DFT results

crystal; symmetry; functional; result
monoclinic La₄RhIrTe₂; P2/m, no. 10; r2SCAN+rVV10; "field gradient Vzz (Ir) -10.2 ×10²¹ V/m²; field gradient's asymmetry (Ir) 0.30; quadrupole coupling size (Ir) 200 MHz; highest NQR line (Ir) 102 MHz"
orthorhombic Sr₃Pt₂Al₂; Pbcm, no. 57; DFT-r2SCAN; "field gradient Vzz (Pt) 31.4 ×10²¹ V/m²; field gradient's asymmetry (Pt) 0.61"
orthorhombic PtRh₂Te₂; Ibam, no. 72; DFT-r2SCAN; "field gradient Vzz (Pt) -22.3 ×10²¹ V/m²; field gradient's asymmetry (Pt) 0.40"
orthorhombic Y₂IrPdIn₄; Amm2, no. 38; DFT-r2SCAN; "field gradient Vzz (Ir) 8.58 ×10²¹ V/m²; field gradient's asymmetry (Ir) 0.97; quadrupole coupling size (Ir) 169 MHz; highest NQR line (Ir) 97.1 MHz; field gradient Vzz (Pd) 2.26 ×10²¹ V/m²"